Computed values

r2SCAN+rVV10 run on IrTa9Sb2 (P-4m2) finished: elastic shear modulus = 103 GPa, Young's modulus of elasticity = 267 GPa
r²SCAN run on B2 IrAl (Pm-3m) finished: elastic shear modulus = 131 GPa, Young's modulus of elasticity = 335 GPa
r²SCAN run on CoYC (P4_2/mmc) finished: elastic shear modulus = 68 GPa, Young's modulus of elasticity = 175 GPa
r²SCAN run on Co4Cu3CaO12 (Im-3) finished: elastic shear modulus = 112 GPa, Young's modulus of elasticity = 289 GPa
r²SCAN run on LuPaO4 (R-3m) finished: elastic shear modulus = 96 GPa, Young's modulus of elasticity = 249 GPa
r2SCAN+rVV10 run on Al2AgNaO4 (P2_1) finished: elastic shear modulus = 41 GPa, Young's modulus of elasticity = 108 GPa
r2SCAN+rVV10 run on TaKSeS (P6_3mc) finished: elastic shear modulus = 50 GPa, Young's modulus of elasticity = 124 GPa
r2SCAN+D4 run on Ge4SeS3 (P-1) finished: elastic shear modulus = 21 GPa, Young's modulus of elasticity = 51 GPa